According to hybrid DFT (HSE06), KCaN3H6 in #14 has a calculated Eg (direct) of 3.68 eV and a bandgap calculated with spin–orbit coupling (SOC) of 3.61 eV.

According to DFT (r2SCAN), Hf3MnB7 in Cmcm has a ΔEf of -0.9 eV per atom.

According to hybrid DFT (HSE06), Ba3CrSn2O9 in C2/m has a calculated band-gap energy of 2.2 eV.

According to r²SCAN+U+rVV10, the francium sodium chromium chloride Fr2NaCrCl6 in #225 has an electron effective mass mn* (density of states) of 2.1 m0, a Nc at 300 K of 7.5e+19 cm⁻³, an energy distance to the next-lowest conduction band with the same spin orientation of 0.16 eV, a hole effective mass of 5.5 m0, an effective hole mass for density of states calculations of 12 m0 and an effective density of states in the valence band at 300 K of 1.1e+21 cm⁻³.

According to r²SCAN+rVV10, the bismuth indium sulfide BiIn2S4 in #74 has a ⟨V_Bader⟩(Bi) of 22.0 Å³, a ⟨V_Bader⟩(In) of 19.8 Å³ and a ⟨V_Bader⟩(S) of 29.4 Å³.

At the DFT (r2SCAN) level, Na3CeRh2Se6 in C2/m shows a magnetic moment per atom of 0.1 Bohr magnetons per atom.

At the DFT (r2SCAN) level, 121Sb Mössbauer spectroscopy of Y3SbO3 in #12 shows a Sb isomer shift relative to InSb of 1.46 mm/s, an antimony nuclear quadrupole coupling e²Qq of -1.52 mm/s, an electric field gradient Vzz at Sb of 3.47 ×10²¹ V/m² and a η of the EFG at Sb of 0.22.

At the DFT (r2SCAN) level, the Ba-Au-In compound Ba3Au4In4 in #71 shows a volume-normalized absorption cross section of a small nanosphere in water (400–700 nm) of 18 μm²/μm³ and a volume-normalized absorption cross section of a small nanosphere in water (700–1350 nm) of 6.1 μm²/μm³.

At the r²SCAN+rVV10 level, SrSn2Cl6·5H2O in #15 shows a bulk elastic modulus of 21 GPa.

At the r²SCAN+rVV10 level, Pu2NI3 in #12 shows a mh* along b of 24 m0, a hole mass 4° off the bc-plane normal of 28 m0 and a m* of holes at 4° from the c-axis of 40 m0.

At the r²SCAN+U level, the thulium chromium oxide TmCrO4 in #98 shows an electron effective mass mn* (density of states) of 6.0 m0, a Nc at 300 K of 3.7e+20 cm⁻³, an energy distance to the next-lowest conduction band with the same spin orientation of 0.27 eV, an energy of the opposite-spin conduction band minimum above the CBM of 0.66 eV, a hole effective mass of 4.7 m0 and an effective hole mass for density of states calculations of 7.4 m0.

According to DFT (r2SCAN), the Sr-Rh-Au-Sn compound Sr2Rh4AuSn3 in #115 has an interband contribution to ε2 at 0.5 eV of 78, an interband contribution to ε2 at 0.75 eV of 46, an interband contribution to ε2 at 1 eV of 36, an interband contribution to ε2 at 1.25 eV of 27, an interband contribution to ε2 at 1.5 eV of 22 and an interband contribution to ε2 at 2 eV of 15.

According to DFT (r2SCAN), the Sc-Ru-Cu compound Sc4RuCu3 in #123 has a product of resistivity and electron mean free path along the least favourable axis of 11.0 ×10⁻¹⁶ Ω m².

At the DFT (r2SCAN) level, Tb2Mo3Si4 in P21/c shows a Tb 5d orbital occupancy per atom of 2.4, a mean energy of the filled terbium 5d states measured from the Fermi level of -2.99 eV, a Mo 4d orbital occupancy per atom of 5.4, a mean energy of the filled molybdenum 4d states measured from the Fermi level of -2.57 eV, a Si 3p orbital occupancy per atom of 2.7 and a mean energy of the filled silicon 3p states measured from the Fermi level of -3.53 eV.

According to GW (G₀W₀@r²SCAN), Mg2ZnSeS2 in Cmc21 has a calculated band-gap energy of 4.6 eV.

According to r²SCAN+rVV10, Ag4Sn2Te5 in R-3m has a ΔEf of -0.1 eV per atom.

At the DFT (r2SCAN) level, the potassium copper neptunium sulfide KCuNpS3 in #63 shows a single-crystal elastic constant C11 of 103 GPa, a single-crystal elastic constant C12 of 18.1 GPa, a single-crystal elastic constant C13 of 15.4 GPa, a single-crystal elastic constant C22 of 39.5 GPa, a single-crystal elastic constant C23 of 15.9 GPa and a single-crystal elastic constant C33 of 124 GPa.

At the DFT (r2SCAN) level, the Pt-Cu-Zn compound Pt2Cu2Zn7 in #44 shows a DOS(EF) (with SOC) of 0.27 per eV per atom and a SOC-corrected cohesive energy of 2.87 eV per atom.

According to DFT (r2SCAN), the Fe-Al compound Fe5Al3 in #65 has a wavelength of the reflectance dip of 650 nm and a reflectivity at the dip of 46 %.

At the DFT (r2SCAN) level, the Fe-Pd-Ga compound Fe2Pd6Ga in #12 shows a Ga 4p orbital occupancy per atom of 2.1 and a mean energy of the filled gallium 4p states measured from the Fermi level of -3.63 eV.

At the r²SCAN + SOC level, ZrCs2Br5Cl in #107 shows a VB spin splitting of 0.00 meV, a VB spin-splitting coefficient α of 0.06 eV Å and a conduction band spin-splitting energy of 0.00 meV.

According to DFT (r2SCAN), G-phase Ni16Zr6Ge7 has a plasma frequency of 1.99 eV, a √⟨v_F²⟩ of 1.90 ×10⁵ m/s and a λ × ρ0 of 26.3 ×10⁻¹⁶ Ω m².

At the DFT (r2SCAN) level, Sc6IrSn2 in P-62m shows a mean imaginary part of the interband dielectric function from 800 to 2500 nm of 30.

According to DFT (r2SCAN), the V-Ru-Ir compound V3Ru3Ir2 in #47 has a shortest V–Ru bond length of 2.59 angstrom, a closest Ru–Ru contact distance of 2.64 angstrom and a shortest V–Ir bond length of 2.64 angstrom.

At the r²SCAN+rVV10 shifted to the HSE06 gap level, Na2LiSb in P63/mmc shows a static refractive index n(0) of 2.68, a high-frequency relative permittivity of 7.17, an index of refraction at 589 nm of 3.32, a birefringence Δn at long wavelengths of 0.035, a birefringence at a wavelength of 589 nm of 0.364 and a direct absorption onset at α = 1 μm⁻¹ of 1.46 eV.

At the DFT (r2SCAN) level, the lanthanum bismuth oxide LaBi2O6 in #162 shows a ⟨V_Bader⟩(La) of 20.1 Å³, a ⟨V_Bader⟩(Bi) of 14.2 Å³ and a ⟨V_Bader⟩(O) of 16.0 Å³.

At the r²SCAN+rVV10 level, HgRb4P2S8 in #2 shows a Rb 4p orbital occupancy per atom of 6.0, an occupied Rb 4p band center relative to the valence band maximum of -10.06 eV, a Hg 5d orbital occupancy per atom of 9.9, an occupied Hg 5d band center relative to the valence band maximum of -6.87 eV, a P 3p orbital occupancy per atom of 2.8 and a S 3p orbital occupancy per atom of 4.8.

At the r²SCAN+U level, Sr2VO4 in Pna21 shows a single-crystal elastic constant C11 of 135 GPa, a single-crystal elastic constant C12 of 28.3 GPa, a single-crystal elastic constant C13 of 51.6 GPa, a single-crystal elastic constant C22 of 121 GPa, a single-crystal elastic constant C23 of 64.5 GPa and a single-crystal elastic constant C33 of 168 GPa.

According to DFT (r2SCAN), the Hf-Cu-Ga compound Hf2Cu3Ga4 in #64 has a real part of the relative permittivity at 633 nm of -3.1 and a dielectric loss factor ε″ at 633 nm wavelength of 21.

At the r²SCAN+rVV10 level, Sn4BiTe2Se in #10 shows a DOS(EF) (with SOC) of 0.38 per eV per atom.

According to DFT (r2SCAN), the Ta-Be compound TaBe12 in #139 has a ΔEf of -0.2 eV per atom.

According to DFT (r2SCAN), the calcium hafnium tantalum nitride Ca3Hf3TaN8 in #166 has a Hf 5d orbital occupancy per atom of 2.0, a mean energy of the filled hafnium 5d states measured from the Fermi level of -2.79 eV, a Ta 5d orbital occupancy per atom of 2.7, a mean energy of the filled tantalum 5d states measured from the Fermi level of -3.32 eV, a N 2p orbital occupancy per atom of 4.3 and a mean energy of the filled nitrogen 2p states measured from the Fermi level of -2.12 eV.